With DFT (PBEsol), we obtain for Si-site Ag (site 1 of 3) in ordered Sn0.25Si0.75O2 (space group Pmmm) (1 of 9 replaced) a M_tot per cell of 1 μB and a highest spin moment of any atom of 0.344 μB. With DFT (PBEsol), we obtain for N-site C in AlN (12.5% C doping) a M_tot per cell of 1 μB and a highest spin moment of any atom of 0.304 μB. Calculations on a neutral B-site vacancy in GaBP2 (space group R3m) (biaxial ε∥ = +1.6% in (0001) ({111} in cubic indices), 28 atoms/cell) with DFT (LDA) (remark: doubtful) yield a M_tot per cell of 0.000 μB and a highest spin moment of any atom of 0.000 μB. With DFT (LDA), we obtain for a neutral S-on-Ga antisite defect in beta-GaS (32-site supercell) a M_tot per cell of 1 μB and a highest spin moment of any atom of 0.434 μB. With DFT (PBE), we obtain for a neutral H interstitial in Cs4IrPtF12 (space group P-3m1) (36-atom cell) a M_tot per cell of 1 μB and a highest spin moment of any atom of 0.374 μB. Calculations on Si-site In in HfMg2SiAs4 (space group I-4) (1 of 4 replaced) with DFT (PBE) (remark: doubtful) yield a M_tot per cell of 0.334 μB and a highest spin moment of any atom of 0.032 μB. With DFT (PBEsol), we obtain for Ge-site Sb in CdGe2I6 (space group P-3m1) (1 of 8 replaced) (remark: doubtful: the moment doesn't fit the electron count, so bands are partly filled on this k-mesh) a M_tot per cell of 0.620 μB and a highest spin moment of any atom of 0.165 μB. With hybrid DFT (HSE06), we obtain for Sn-site Ge in SnMnO3 (space group R3c) (1 of 8 replaced) a M_tot per cell of 0.000 μB and a highest spin moment of any atom of 4.142 μB. Calculations on a neutral Zn-on-Ge antisite defect in LiNbO3-type ZnGeO3 (40-site supercell) with DFT (PBEsol) (remark: doubtful: the moment doesn't fit the electron count, so bands are partly filled on this k-mesh) yield a M_tot per cell of 1.89 μB and a highest spin moment of any atom of 0.125 μB. With DFT (PBEsol), we obtain for Sn substituting for Al in AlPO4 (space group I-4) (1 in 5) a M_tot per cell of 1 μB and a highest spin moment of any atom of 0.337 μB. With DFT (PBEsol), we obtain for Br-site Te in a sheet of Ge2PBr (1 of 8 replaced) (remark: doubtful: the moment doesn't fit the electron count, so bands are partly filled on this k-mesh) a M_tot per cell of 0.761 μB and a highest spin moment of any atom of 0.076 μB. Calculations on S substituting for F in CrF3 (space group R-3c) (1 in 24) with DFT (PBE) yield a M_tot per cell of 23 μB and a highest spin moment of any atom of 2.827 μB. With revPBE, we obtain for Te-site Nb in ZrLi2TeO6 (space group R3) (1 of 4 replaced) a M_tot per cell of 1 μB and a highest spin moment of any atom of 0.096 μB. Calculations on a neutral Ga-site vacancy (next to 1 S and 3 Te) in Ga2Te2S (space group Cc) (40-site supercell) with DFT (PBE) (remark: doubtful: the moment doesn't fit the electron count, so bands are partly filled on this k-mesh) yield a M_tot per cell of 0.787 μB and a highest spin moment of any atom of 0.103 μB. Calculations on C substituting for N (site 3 of 4) in GaIn3N4 (space group P3m1) (25% C) with DFT (PBE) (remark: doubtful) yield a M_tot per cell of 0.196 μB and a highest spin moment of any atom of 0.052 μB. With DFT (LDA), we obtain for Ti-site Ta in ordered TiSi0.5Ge0.5O4 (space group Immm) (1 of 6 replaced) (remark: doubtful) a M_tot per cell of 0.249 μB and a highest spin moment of any atom of 0.064 μB.